First-principles data

Sr4IrPt3P4 (strontium iridium platinum phosphide) (space group R3)
functional: r²SCAN
phonon-limited resistivity at 300 K along the best direction in r2SCAN: 249.94 μΩ cm
ratio of the highest to the lowest resistivity by direction in r2SCAN: 1.12
phonon-limited resistivity at 77 K by Ziman's formula in r2SCAN: 37.94 μΩ cm
rise of the phonon-limited resistivity with temperature at 300 K in r2SCAN: 0.373 % per K
Drude lifetime of the electrons at 300 K in r2SCAN: 4.5 fs
plasma energy in r2SCAN: 2.05 eV

La3WN5 (lanthanum tungsten nitride) (space group I4/mcm)
functional: r2SCAN+rVV10
density: 7.91 g/cm³
energy above competing phases: -22 meV/atom
cohesive energy: 6.51 eV/atom

NaBiO2 (sodium bismuth oxide) (space group C2/c)
functional: r²SCAN
magnetic moment: 0.00 μB/atom

Ca2TiV2F18 (calcium titanium vanadium fluoride) (space group P-1)
functional: r²SCAN
magnetic moment: 0.00 μB/atom

Ca3Bi2 intermetallic (space group P-3m1)
functional: r2SCAN, of the electrons alone, at long wavelengths
refractive index: 2.971
birefringence: 0.184

RhPdPb4 intermetallic (space group I422)
functional: r²SCAN
volume: 22.9 Å³/atom

Li2ZnSnTe4 (lithium zinc tin telluride) (space group I-4)
functional: r²SCAN
density: 4.66 g/cm³
energy above competing phases: -17 meV/atom
cohesive energy: 2.80 eV/atom

NaMg4AlP4 (sodium magnesium aluminum phosphide) (space group C2/m), without spin polarization
functional: r²SCAN
formation energy: -0.78 eV/atom